DFT results

HSE06 ΔSCF on r²SCAN+rVV10 geometries run on Si0.5Ge0.5(100)-(2×1) with the dangling bond of every dimer atom saturated by one H, C atom (in C9H21O3Ti; bonded to 3 H and C; one of 6 alike) of the adsorbed product of the step Si-H* + Ti(OiPr)4 → Si-Ti(OiPr)3* + iPrOH, coverage 0.82 per nm² (remark: its lab check passed, but had no case like this; one random arrangement of the alloy; the product may have lower forms) finished: C 1s binding energy (referenced to the vacuum level of the adsorbate-free surface, calibrated to one measured line) = 289.85 eV
r²SCAN ΔSCF on r²SCAN+rVV10 geometries run on hydroxylated (0001) surface of α-Al2O3 with a bridging OH density of 15.3 nm⁻², C atom (in C4H10AlO4; bonded to 2 O and 2 C) of the adsorbed product of the step O-AlMe(OiPr)* + O3 → O-AlMe(OCMe2-OOOH)* (earlier: AlMe2(OiPr) monomer binds at O-H and loses Me as CH4), coverage 0.73 per nm² (remark: its lab check passed, but had no case like this; the product may have lower forms) finished: C 1s binding energy (referenced to the vacuum level of the adsorbate-free surface, calibrated to one measured line) = 291.91 eV
r²SCAN ΔSCF on r²SCAN+rVV10 geometries run on bare Cu(100) surface, C atom (in C2H6N; bonded to 3 H and N; one of 2 alike) of reacted Sn(NMe2)4 (split into C6H18N3Sn (on Cu) and C2H6N (on Cu)), coverage 0.99 per nm² (remark: its lab check passed, but had no case like this; other products may be lower) finished: C 1s core-level binding energy relative to E_F (calibrated against one experimental peak) = 284.81 eV
r²SCAN ΔSCF on r²SCAN+rVV10 geometries run on bare Pt(111), C atom (bonded to H and 2 C, and to Pt of the surface; one of 5 alike) of intact adsorbed aniline, coverage 0.94 per nm² (remark: its lab check passed, but had no case like this) finished: C 1s core-level binding energy relative to E_F (calibrated against one experimental peak) = 284.45 eV